Computed values

formula	symmetry	case	theory	remark	isotropic ³¹P hyperfine coupling a [MHz]	axial ³¹P hyperfine coupling b (A∥ = a + 2b) [MHz]
zinc-blende InP	F-43m	vacancy of In next to a vacancy of P, charge +1, spin 1/2, about Cs symmetry, nucleus: P with 4 In at 2.56 Å, 4.09 Å from the atom with the most spin, mean of 2 alike	PBEsol on HSE06 geometries	the isotropic part lacks core polarization; in a test radical the isotropic part was over 25% off the all-electron value	23.4	17.9
alpha-quartz silica	-	phosphorus-carbon pair (P_Si–C_O), charge +1, spin 1, about C1 symmetry, nucleus: P with 3 O at 1.53 Å and 1 C at 1.71 Å, part of the defect, 1.71 Å from the atom with the most spin	PBEsol on HSE06 geometries	the isotropic part lacks core polarization; in a test radical the isotropic part was over 25% off the all-electron value	-58.0	-4.58
gallium phosphide	-	phosphorus self-interstitial, charge 0, spin 1/2, about Cs symmetry, nucleus: P with 1 P at 2.10 Å and 3 Ga at 2.31 to 2.41 Å, 2.1 Å from the atom with the most spin	DD-PBE0 on HSE06 geometries	the isotropic part lacks core polarization	2.33	52.2
4H-silicon carbide	-	oxygen-phosphorus pair (O_i–P_Si), 4H polytype, charge 0, spin 1/2, on the hexagonal site of Si, about Cs symmetry, nucleus: P with 1 O at 1.59 Å and 3 C at 1.81 to 1.83 Å, part of the defect and with the most spin	HSE06	this charge is never the stable one; the isotropic part lacks core polarization	472	90.7
beta-Si3N4	P63/m	P on N's site, charge -1, spin 1/2, on the N site with 3 Si at a mean 1.74 Å, about C1 symmetry, nucleus: P with 3 Si at 2.08 to 2.18 Å, part of the defect, 2.18 Å from the atom with the most spin	HSE06	this charge is never the stable one; the isotropic part lacks core polarization	17.9	2.21
wurtzite AlN	P63mc	P on Al's site, charge -1, spin 1/2, about Cs symmetry, nucleus: P with 2 N at 1.77 Å, part of the defect and with the most spin	HSE06	this charge is never the stable one; the isotropic part lacks core polarization	492	225
gallium nitride	-	fluorine-phosphorus pair (F_i–P_N), charge 0, spin 1/2, about Cs symmetry, nucleus: P with 1 F at 2.07 Å and 4 Ga at 2.25 to 2.35 Å, part of the defect and with the most spin	DD-PBE0 on HSE06 geometries	this charge is never the stable one; the isotropic part lacks core polarization	180	166
magnesium oxide	-	phosphorus atom occupying an oxygen lattice site, charge +1, spin 1, about D3d symmetry, nucleus: P with 6 Mg at 2.35 Å, part of the defect and with the most spin	PBEsol on HSE06 geometries	the isotropic part lacks core polarization; in a test radical the isotropic part was over 25% off the all-electron value	50.4	-118
IGZO	P2/m	phosphorus atom occupying an oxygen lattice site, Ga and Zn ordered in rows, charge 0, spin 1/2, on the O site with 2 Ga and 2 Zn at a mean 2.03 Å, about Cs symmetry, nucleus: P with 2 Ga at 2.21 Å and 2 Zn at 2.22 to 2.42 Å, part of the defect and with the most spin	HSE06	this charge is never the stable one; the isotropic part lacks core polarization	204	235
sinoite (disilicon dinitride oxide)	-	phosphorus atom occupying a silicon lattice site, charge 0, spin 1/2, about C1 symmetry, nucleus: P with 1 O at 1.69 Å and 3 N at 1.70 to 1.81 Å, part of the defect and with the most spin	HSE06	this charge is never the stable one; the isotropic part lacks core polarization	3189	124